Simulation summary

[GGA-PBEsol] diffusion of the pair of substitutional B and a vacancy on Si sites along the (131) twin boundary in C54 TiSi2, axes ordered a < b < c (remark: not checked against measurements): E_segr vs the same defect in bulk TiSi2 (<0 = bound) = -1.69 eV